AlN, layered hexagonal, buckling suppressed by constraint, cation-site dopants Li (12.5%) and P (12.5%), 0 GPa, Al36Li6P6N48 quasirandom supercell, single configuration by DFT (PBEsol) (remark: not checked against measurements) => lattice constant a 3.301 Å, lattice constant c 4.100 Å
perovskite SrZrO3 supercell of 8 formula units with 1 Sr replaced by Zr and another 1 Sr removed, lowest-energy configuration found, zero stress, Pmm2, pseudocubic axes a ≤ b ≤ c by r2SCAN+rVV10 (remark: not checked against measurements) => lattice constant a 4.031 Å, lattice constant b 4.073 Å, lattice constant c 4.107 Å, volume per formula unit 67.43 Å³, mean bond angle at the anions that join octahedra 152.4 degrees
polar orthorhombic (Pca21) HfO2 with Sn on 6.25% of the cation sites, (001) film at 0% biaxial strain, one quasi-random Hf30Sn2O64 cell by DFT (PBEsol) (remark: not checked against measurements) => lattice constant a 5.234 Å, lattice constant b 5.017 Å, lattice constant c 5.046 Å
layered hexagonal (held flat) GaN with Li on 4.17% of the cation sites and Ta on 4.17% of the cation sites, stress-free, one quasi-random Ga44Li2Ta2N48 cell by r2SCAN+rVV10 (remark: not checked against measurements) => lattice constant a 3.312 Å, lattice constant c 4.699 Å
polar orthorhombic (Pca21) Hf0.75Zr0.25O2 with Ca on 6.25% of the cation sites and compensating vacancies on 3.12% of the O sites, stress-free, one quasi-random Hf23Zr7Ca2O62 cell by DFT-LDA (remark: not checked against measurements) => lattice constant a 5.196 Å, lattice constant b 4.990 Å, lattice constant c 5.045 Å
polar orthorhombic (Pca21) Hf0.5Zr0.5O2 with Sr on 3.12% of the cation sites and W on 3.12% of the cation sites, 0 GPa, Hf15Zr15SrWO64 quasirandom supercell, single configuration by DFT-LDA (remark: not checked against measurements) => lattice constant a 5.207 Å, lattice constant b 5.011 Å, lattice constant c 5.030 Å
TiO2 in the rutile structure with Er on 1 of the Ti sites and F on 1 of the O sites in 16 formula units, most stable ordering identified (Cm), optimized at zero stress, undistorted rutile axes labeled so that a ≤ b by r2SCAN+rVV10 (remark: not checked against measurements; the rutile cell can't hold a distortion that may lower it) => lattice constant a 4.614 Å, lattice constant b 4.614 Å, lattice constant c 2.984 Å, volume per formula unit 31.76 Å³, largest deviation of a cell angle from 90° 0.2 degrees
GaN, layered hexagonal, buckling suppressed by constraint, cation-site dopants Be (25%) and Hf (25%), 0 GPa, Ga24Be12Hf12N48 quasirandom supercell, single configuration by DFT-LDA (remark: not checked against measurements) => lattice constant a 3.292 Å, lattice constant c 4.621 Å
polar o-ZrO2 co-doped with cation-site Al (6.25%) and anion-site Cl (3.12%), 0 GPa, Zr30Al2O62Cl2 quasirandom supercell, single configuration by DFT (PBEsol) (remark: not checked against measurements) => lattice constant a 5.309 Å, lattice constant b 5.056 Å, lattice constant c 5.086 Å
rock salt Zn0.67Mg0.33O with Ca on 8.33% of the cation sites, stress-free, one quasi-random Zn28Mg16Ca4O48 cell by DFT-LDA (remark: not checked against measurements) => lattice constant a 4.241 Å
Mn-substituted ZnO in the rocksalt structure (Mn cation-site fraction 25%), 0 GPa, Zn36Mn12O48 quasirandom supercell, single configuration by DFT-LDA (remark: not checked against measurements) => lattice constant a 4.250 Å
a (111) superlattice of perovskite BaTiO3 and CaTiO3, 1 and 1 cation planes in turn, stress-free, space group R3, pseudocubic axes a ≤ b ≤ c by DFT (PBEsol) (remark: not checked against measurements) => lattice constant a 3.922 Å, lattice constant b 3.922 Å, lattice constant c 3.922 Å, volume per formula unit 60.30 Å³, mean bond angle at the anions that join octahedra 164.2 degrees, largest deviation of a cell angle from 90° 0.4 degrees
zinc blende GaN with Zn on 37.5% of the cation sites and Mo on 12.5% of the cation sites, stress-free, one quasi-random Ga24Zn18Mo6N48 cell by r2SCAN+rVV10 (remark: not checked against measurements) => lattice constant a 4.559 Å
planar-constrained layered-hexagonal AlN:P (P on 8.33% of anion sites), no applied stress or strain, modeled with an Al48P4N44 cell by DFT-LDA (remark: not checked against measurements) => lattice constant a 3.322 Å, lattice constant c 4.304 Å
(In, Ta) co-doped anatase TiO2 (1 In_Ti + 1 Ta_Ti in 16 f.u.), lowest-energy configuration found, zero stress, space group Pm, axes of the ideal anatase cell with a ≤ b by DFT (PBEsol) (remark: not checked against measurements) => lattice constant a 3.785 Å, lattice constant b 3.795 Å, lattice constant c 9.722 Å, volume per formula unit 34.91 Å³, largest deviation of a cell angle from 90° 0.1 degrees
layered hexagonal (held flat) ZnO with Be on 25% of the cation sites, clamped to the wurtzite phase's (0001) plane at -2% biaxial strain, one quasi-random Zn36Be12O48 cell by DFT (PBEsol) (remark: not checked against measurements) => lattice constant a 3.030 Å, lattice constant c 5.538 Å
layered hexagonal (held flat) GaN with Li on 12.5% of the cation sites and Hf on 25% of the cation sites, stress-free, one quasi-random Ga30Hf12Li6N48 cell by DFT (PBEsol) (remark: not checked against measurements) => lattice constant a 3.451 Å, lattice constant c 4.573 Å
perovskite CaTiO3 with 1 substitutional Sc_Ti and 1 interstitial H in 8 formula units, minimum-energy configuration among those sampled, fully optimized, P1 symmetry, a ≤ b ≤ c in pseudocubic notation by DFT-LDA (remark: not checked against measurements) => lattice constant a 3.765 Å, lattice constant b 3.790 Å, lattice constant c 3.826 Å, volume per formula unit 54.57 Å³, mean bond angle at the anions that join octahedra 151.2 degrees, largest deviation of a cell angle from 90° 1.4 degrees
NaCl-type AlN with silicon substituting for 4.17% of the cations and carbon for 4.17% of the anions, 0 GPa, Al46Si2C2N46 quasirandom supercell, single configuration by DFT-LDA (remark: not checked against measurements) => lattice constant a 4.013 Å
NaCl-type Al0.67Sc0.33N with 4.17% Zn and 4.17% Hf substitution on the cation sublattice, 0 GPa, Al28Sc16Hf2Zn2N48 quasirandom supercell, single configuration by r2SCAN+rVV10 (remark: not checked against measurements) => lattice constant a 4.249 Å
planar-constrained hexagonal h-Zn0.67Mg0.33O with 16.7% of the cations replaced by Sr, 0 GPa, Zn24Mg16Sr8O48 quasirandom supercell, single configuration by r2SCAN+rVV10 (remark: not checked against measurements) => lattice constant a 3.564 Å, lattice constant c 4.507 Å
rock salt AlN with Be on 12.5% of the cation sites and Hf on 12.5% of the cation sites, stress-free, one quasi-random Al36Be6Hf6N48 cell by r2SCAN+rVV10 (remark: not checked against measurements) => lattice constant a 4.122 Å
rock salt GaN with Zn on 6.25% of the cation sites and W on 2.08% of the cation sites, stress-free, one quasi-random Ga44Zn3WN48 cell by DFT-LDA (remark: not checked against measurements) => lattice constant a 4.195 Å
Ga-Gd codoped zincblende AlN with 12.5% and 12.5% of the cations replaced, respectively, 0 GPa, Al36Ga6Gd6N48 quasirandom supercell, single configuration by DFT (PBEsol) (remark: not checked against measurements) => lattice constant a 4.503 Å